## GeAsSe [Pnna, orthorhombic], +3% uniaxial strain parallel to [100]
r2SCAN+D3(BJ) results
d_max from Se to its first coordination shell: 2.383 Å
average transverse strain: -1.242 %

## CsSe3 [P-1, triclinic], +2.4% uniaxial strain parallel to [001]
r2SCAN meta-GGA results
d_max from Se to its first coordination shell: 2.390 Å

## PbSn2Se3 [Immm, orthorhombic], +2.25% (001) biaxial strain
r2SCAN meta-GGA results
d_max from Se to its first coordination shell: 3.105 Å
ε⊥ (normal to the (001) plane): -1.577 %

## Cu2GeSe3 [Fdd2, orthorhombic]
DFT (PBEsol) results
d_max from Se to its first coordination shell: 2.507 Å

## C4H8N2O2Se [P-1, triclinic]
HSE06+D3 results
d_max from Se to its first coordination shell: 1.931 Å

## Y7In2Se3 [C2/m, monoclinic], +1.5% (001) biaxial strain
r2SCAN meta-GGA results
d_max from Se to its first coordination shell: 2.929 Å
ε⊥ (normal to the (001) plane): -1.361 %

## ZrTiSe3Te [Cm, monoclinic], -1% (100) biaxial strain
r2SCAN+rVV10 results
d_max from Se to its first coordination shell: 2.673 Å
ε⊥ (normal to the (100) plane): 0.606 %

## VMo3S7Se [Cm, monoclinic], -1% uniaxial strain parallel to [001]
r2SCAN+D3(BJ) results
d_max from Se to its first coordination shell: 2.516 Å
average transverse strain: 0.189 %

## Cu4HfZrSe6 [Pm], +0.8% uniaxial strain along [010]
r2SCAN+D3(BJ) results
d_max from Se to its first coordination shell: 2.798 Å
average transverse strain: -0.230 %

## Mo3S4Se2 [Cm, monoclinic], at p = 2 GPa
HSE06+D3 results
d_max from Se to its first coordination shell: 2.499 Å
relative change in volume ΔV/V0: -4.601 %

## Y3GaSe2 [Immm, orthorhombic]
r2SCAN meta-GGA results
d_max from Se to its first coordination shell: 2.936 Å

## Ge4Se3Te [Pm], +0.8% uniaxial strain along [010]
r2SCAN+rVV10 results
d_max from Se to its first coordination shell: 2.592 Å
average transverse strain: -0.418 %

## C18H22Al2O4Se2 [P-1, triclinic], at p = 3 GPa
HSE06+D3 results
d_max from Se to its first coordination shell: 1.900 Å
relative change in volume ΔV/V0: -16.40 %

## SrPb4Se4S [Immm, orthorhombic], -1% (100) biaxial strain
HSE06 hybrid DFT results
d_max from Se to its first coordination shell: 3.094 Å
ε⊥ (normal to the (100) plane): 0.755 %

## Ta2Se3 [P21/m], +1.5% uniaxial strain along [100]
r2SCAN meta-GGA results
d_max from Se to its first coordination shell: 3.163 Å

## beta-SnSe, at p = 1 GPa
r2SCAN+rVV10 results
d_max from Se to its first coordination shell: 2.987 Å
relative change in volume ΔV/V0: -2.565 %

## Al2Se3 [Pna21, orthorhombic], at p = 6 GPa
r2SCAN meta-GGA results
d_max from Se to its first coordination shell: 2.761 Å
relative change in volume ΔV/V0: -8.742 %

## Se [C2/c, monoclinic], +1% (001) biaxial strain
r2SCAN+D3(BJ) results
d_max from Se to its first coordination shell: 2.367 Å
ε⊥ (normal to the (001) plane): -0.740 %

## Cd4Se3Te [Cm, monoclinic], +2.4% (100) biaxial strain
r2SCAN meta-GGA results
d_max from Se to its first coordination shell: 2.724 Å
ε⊥ (normal to the (100) plane): -2.089 %

## C10H6Se2 [P-1, triclinic], at p = 1.5 GPa
HSE06+D3 results
d_max from Se to its first coordination shell: 1.876 Å
relative change in volume ΔV/V0: -10.28 %

## USSe [Pnma], +1.5% uniaxial strain along [100]
DFT (PBEsol) results
d_max from Se to its first coordination shell: 3.568 Å
average transverse strain: -0.493 %

## Sb4SSe5 [C2/m, monoclinic], -3.6% (001) biaxial strain
r2SCAN meta-GGA results
d_max from Se to its first coordination shell: 3.267 Å
ε⊥ (normal to the (001) plane): 2.991 %

## Pb3SnSeTe2S [Pmm2, orthorhombic], +1.6% (001) biaxial strain
HSE06 hybrid DFT results
d_max from Se to its first coordination shell: 3.208 Å
ε⊥ (normal to the (001) plane): -1.282 %

## In2AlGaSe6 [P1], +1.5% uniaxial strain along [001]
HSE06 hybrid DFT results
d_max from Se to its first coordination shell: 2.653 Å

## HfZr2TaSe8 [P2/m, monoclinic], +2.4% uniaxial strain parallel to [100]
r2SCAN+D3(BJ) results
d_max from Se to its first coordination shell: 2.726 Å
average transverse strain: -0.436 %

## BaSnCuSe3 [P21/m, monoclinic], +2% (010) biaxial strain
r2SCAN meta-GGA results
d_max from Se to its first coordination shell: 2.912 Å
ε⊥ (normal to the (010) plane): -1.324 %

## Sc4PSeS2 [P2/m], +2% biaxial strain in the (100) plane
r2SCAN meta-GGA results
d_max from Se to its first coordination shell: 2.765 Å
ε⊥ (normal to the (100) plane): -1.639 %

## SbSeI [Pnma, orthorhombic], +1.5% (001) biaxial strain
r2SCAN+D3(BJ) results
d_max from Se to its first coordination shell: 2.819 Å
ε⊥ (normal to the (001) plane): -1.296 %

## C5RuSe5 [C2/c, monoclinic], at p = 4 GPa
r2SCAN+rVV10 results
d_max from Se to its first coordination shell: 1.687 Å
relative change in volume ΔV/V0: -20.30 %

## Pd8TeSe [C2, monoclinic], +2% (001) biaxial strain
r2SCAN meta-GGA results
d_max from Se to its first coordination shell: 2.593 Å
ε⊥ (normal to the (001) plane): -3.079 %

## Hf5ZrSe8 [P1, triclinic], +0.5% uniaxial strain parallel to [001]
r2SCAN meta-GGA results
d_max from Se to its first coordination shell: 2.919 Å
average transverse strain: -0.177 %

## Sn2MnSe3S3 [Cm, monoclinic], +0.5% (001) biaxial strain
r2SCAN+rVV10 results
d_max from Se to its first coordination shell: 2.674 Å